HSE06 run on zinc-blende cadmium sulfide, V_Cd finished: (+4/+2) CTL above the VBM = 0.25 eV, (+4/+2) CTL below the CBM = 1.86 eV, (+2/0) CTL above the VBM = 0.87 eV, (+2/0) CTL below the CBM = 1.24 eV, (0/−2) CTL above the VBM = 1.06 eV, (0/−2) CTL below the CBM = 1.04 eV
r2SCAN with HSE06 band edges run on diamond-cubic Ge (Fd-3m), Al on Ge's site finished: (0/−1) CTL above the VBM = 0.01 eV, (0/−1) CTL below the CBM = 0.75 eV; vs experimental value: Ge (Fd-3m): defect level above the valence band 0.0102 eV (for Al, acceptor, ionization energy); Ge (diamond, Fd-3m): defect level above the valence band 0.0102 eV (for Al, acceptor)
r²SCAN run on Yb3Pd (Pnma), dilute Au solute (remark: it replaces Pd) finished: ΔH_soln (at solute saturation) = -0.03 eV, solute misfit volume = 5.0 Å³ per solute atom
RPA+ on r2SCAN's orbitals run on monoclinic zirconia, interstitial Ta (Ta_i) diffusion, +5 charge state (remark: The lowest form's or the saddle's largest moves, in the smaller cell and then in HSE06, add up to over 0.8 Å, so HSE06's value is less sure; this method missed its lab check) finished: energy barrier to migration along [1 0 1] = 2.22 eV
r2SCAN with HSE06 band edges run on Ca5Si2N6 (C2/m, no. 12), Li_Ca, Wyck. 4h, x/a = 0, y/b = 0.24, z/c = 0.5 (remark: further charges may be stable) finished: N_unpaired (q = 0) = 1, N_unpaired (q = -1) = 0.00
r²SCAN run on Y3In5S12 (0 0 1) (P21/m, no. 11), S termination above InS finished: surface energy per unit area = 0.49 J/m2
r2SCAN+rVV10 run on chalcostibite copper antimony disulfide (0 0 1) (Pnma, no. 62), Sb termination above S finished: surface energy per unit area = 0.39 J/m2
r²SCAN run on Mn2FeGe3 (0 1 0) (Cmmm, no. 65), Ge termination above 2 Mn and, on the other side, FeGe termination above Ge finished: γ_avg = 1.43 J/m2, average isotropic surface stress (positive = tensile) = 0.0 N/m
r2SCAN on a learned potential's paths run on PZT 50/50 (I4mm, no. 107), interstitial Pb (Pb_i) diffusion, ion charge: 2, path: the easiest that leads in all three directions finished: activation energy for migration in all three dimensions = 1.05 eV
r²SCAN run on niobium phosphide (I41md, no. 109), dilute solid solution of antimony (remark: it replaces P; with a chemical potential of -1.6 eV for the replaced atom) finished: heat of solution ΔH_sol from the pure element = 1.03 eV
r²SCAN run on YPdSn (Pnma, no. 62), V_Y^×, Y-rich growth conditions finished: formation energy before relaxation = 3.70 eV, net magnetic moment change Δμ = 0.0 μB
r2SCAN with HSE06 band edges run on Sr2MgH6 (P-3m1, no. 164), Mg_Sr, at the chemical potentials of the host's decomposition phases finished: formation energy in the +2 charge state with the Fermi level at the valence band maximum = -0.98 eV, formation energy in the 0 charge state with the Fermi level at the valence band maximum = 1.11 eV, formation energy in the -1 charge state with the Fermi level at the valence band maximum = 4.47 eV, formation energy in the -2 charge state with the Fermi level at the valence band maximum = 7.83 eV
PBE0 run on quartz (silica) (P3221, no. 154), S_O-Mg_Si complex (remark: Mg_Si–S_O(+1) may not be converged) finished: metastable (+2/+1) CTL above the VBM = 3.00 eV, metastable (+1/0) CTL above the VBM = 3.00 eV
HSE06 run on rutile germanium dioxide (P42/mnm, no. 136), N_O (remark: shallow levels aren't counted) finished: minimum stable charge = -1 e
HSE06 run on strontium pyroniobate (1 5 0) (Cmc21, no. 36), SrO2 termination above Nb, from the bulk band edges finished: ionization energy = 7.31 eV
r²SCAN run on EuRh2P2 (I4/mmm), (101) surface, ending in P over Rh finished: WF = 4.62 eV
r²SCAN run on orthorhombic nickel germanide (0 1 1) (Pnma, no. 62), Ge termination above Ni finished: WF = 4.75 eV
r²SCAN run on NdAu2Ge2 (I4/mmm), (101) surface, ending in half a plane of Nd over Au finished: outward relaxation of surface Nd atoms relative to the slab center = -0.46 angstrom
r2SCAN+rVV10 run on Rb2CuBr3 (0 1 3) (Pnma, no. 62), 2 Br termination above RbBr, from the bulk band edges finished: ionization energy = 4.80 eV
r2SCAN+U run on trirutile nickel tantalate (1 1 0), 2 O termination above O finished: calculated electronic band gap of the surface = 2.40 eV
HSE06 run on Hf2NiRuSb2 (I-42d), (101) surface, ending in HfSb over Ru, HfSb and Ru, from the bulk band edges finished: ionization energy = 4.49 eV
r²SCAN run on beta-ZnP2 (P21/c), (100) surface, ending in Zn over P, from the bulk band edges finished: E_vac − E_CBM = 3.55 eV
r²SCAN run on monoclinic WO3 (P21/c), (10-2) surface, ending in W over O, from the bulk band edges finished: ionization energy = 8.65 eV
r²SCAN run on Ti6In2N (10-10) (P-3m1, no. 164), TiIn termination above 2 Ti finished: surface energy per unit area = 1.62 J/m2
HSE06 run on rutile titanium dioxide, H_i-V_O complex (remark: sensitive to the host's soft mode; the atom fills the vacancy; shallow levels aren't counted) finished: minimum stable charge = 0 e
r2SCAN+rVV10 run on Y3C (0 0 1) (Immm, no. 71), Y termination above YC finished: outward relaxation of surface Y atoms relative to the slab center = -0.08 angstrom
HSE06 run on NaSm3SiS7 (P63), (11-20) surface, ending in half a plane of Na2Si2S2 over 2 S, from the bulk band edges (remark: 4f levels left out) finished: ionization energy = 6.22 eV
r2SCAN with HSE06 band edges run on Ba3Ti2O7 (Fmm2), interstitial O finished: N_unpaired (q = +1) = 1, N_unpaired (q = 0) = 0.00, N_unpaired (q = -2) = 0.00
r²SCAN run on ZrRu3C (1 1 0) (Pm-3m, no. 221), a half layer of Ru termination above ZrRuC finished: WF = 4.32 eV
r2SCAN+rVV10 run on InGa2As3 (Cc), (010) surface, ending in InGaAs over As, from the bulk band edges finished: E_vac − E_CBM = 4.43 eV
r2SCAN+rVV10 run on CaAl2Si2-type BaCd2As2 (P-3m1), self-trapped electron (remark: no self-trapped carrier was found) finished: stabilisation energy of the self-trapped state = 0.00 eV
r2SCAN+rVV10 run on Mn2VSe3 (P21/m, no. 11) finished: area-normalized exfoliation energy = 20.1 meV Å⁻², exfoliation energy = 72 meV per atom, single-layer electronic density of states at the Fermi energy = 0.22 per eV per atom, monolayer work function = 5.37 eV, overall nucleus-to-nucleus thickness of the 2D sheet = 3.72 angstrom